Simulation summary

At the DFT-PBEsol level, scandium lutetium aluminum oxide (ScLu₂AlO₆) (C2/m) shows a transverse acoustic velocity v_T in polycrystalline form of 3.031 km/s and a Debye temperature Θ_D from the average sound velocity of 454.5 K.